DFT results

Task: estimate the r2SCAN result for Pt9Sc2Y (P4/mmm).
Answer: ρλ along the worst axis 13.7 ×10⁻¹⁶ Ω m²

Q: What does r2SCAN give for MnY2Ge2 (C2/m)?
A: The ρλ along the worst axis is 209 ×10⁻¹⁶ Ω m².